Calculated properties

interstitial H near the interface of pseudomorphic Si on Si0.75Ge0.25(001) (6.8 Å into Si, measured from interface 1, 2 Si bonds (q = +1), 1 Si bonds (q = -1)) was studied in r2SCAN (remark: one site in one model; shallow levels aren't counted; its depth differs with its charge), where its stable charge with the Fermi level at the VBM of Si0.75Ge0.25 equals 1 e and its stable charge with the Fermi level at the CBM of Si0.75Ge0.25 equals -1 e.